First-principles data

compound  space group  method  volume-specific absorption cross-section σ_abs/V of a small sphere in H₂O (400–700 nm) [μm²/μm³]  volume-specific absorption cross-section σ_abs/V of a small sphere in H₂O (700–1350 nm) [μm²/μm³]
tetragonal Fr₂In₃  I4/mmm  r2SCAN  19  3.3
cubic ScPd₂Cd  Fm-3m  r2SCAN  22  8.6
monoclinic Ba₂Cu₂Sn  C2/c  r2SCAN  22  4.8
monoclinic Pd₄Cu₃Au₂  C2/m  r2SCAN  20  4.4
cubic ErNi₄Au  F-43m  r2SCAN  20  3.6
Ti6CN5  C2/m  r2SCAN  33  3.1
trigonal ordered Sr₀.₅Ca₀.₅ZnIn  P-3m1  r2SCAN  22  4.3
cubic GdRh₃B  Pm-3m  r2SCAN  11  3.5
orthorhombic Ti₅Ir₆Zn  Immm  r2SCAN  8.5  3.7
Nb2RuPd  P4/mmm  r2SCAN  10  4.3
rhombohedral Y₈AsP₃Te₄  R-3m  r2SCAN+rVV10  11  14
MnNiRhGa  F-43m  r2SCAN  18  7.6
orthorhombic YSc₂In  Immm  r2SCAN  19  6.7
tetragonal BaAu₃As  I4mm  r2SCAN  18  5.6
monoclinic PdPtBi₄  P2₁/c  r2SCAN+rVV10  12  3.1
orthorhombic Ca₂AuAl  Amm2  r2SCAN  42  5.2